Within DFT (r2SCAN), an YAg contact to β-Ga2O3(001) is found to have an areal energy density of the interface of -4.73 J m⁻².